{"formula": "VNi7", "sg": "Fm-3m, no. 225", "xc": "MACE-MPA-0 (machine-learned potential)", "compression modulus [GPa]": 217}
{"formula": "Ta6VCrMn8", "sg": "I4/mmm, no. 139", "xc": "r2SCAN meta-GGA", "cell volume per atom [Å³ per atom]": 13.4}
{"formula": "Co3GaAl2", "sg": "I4/mmm, no. 139", "case": "I4/mmm order with 67% unlike pairs", "xc": "SCAN", "remark": "doubtful: it includes the strain energy of another functional's geometry", "ΔE_f [eV per atom]": -0.51}
{"formula": "InMnAu2", "sg": "Fm-3m", "case": "on the lattice of MgMnAu2", "xc": "SevenNet-l3i5 (machine-learned potential)", "elastic stiffness constant C11 [GPa]": 134.7, "elastic stiffness constant C12 [GPa]": 139.6, "elastic stiffness constant C44 [GPa]": 26.43}